First-principles data

According to PET-OMAD-S (machine-learned potential), AgCuAl4 in P3m1, #156 has a Hill-averaged shear modulus GH of 28.78 GPa, a Young's modulus E in the Hill approximation of 78.07 GPa, an elastic stiffness constant C11 of 133.6 GPa, an elastic stiffness constant C12 of 67.12 GPa, an elastic stiffness constant C13 of 66.43 GPa and an elastic stiffness constant C33 of 147.3 GPa.